amorphous SiO$_{2}$ at a free-OH density of 1.4 nm⁻², ligand transfer O* + NbF5 → O-NbF4* + F*, which hands F to a top Si atom (originally bonded to 4 O), surface area of 1.45 nm² per cell by rev-vdW-DF2//r2SCAN+rVV10 (remark: not checked against measurements; one patch of a glass that a learned potential made; the site is in a strained three-membered ring; the surface is metastable, as it has a lower form) -> adsorption energy before reaction (negative if bound) -0.85 eV, reaction energy (from the separated reactants to the product) -1.18 eV, reaction energy (from the separated reactants to the product, at the best site found) -1.98 eV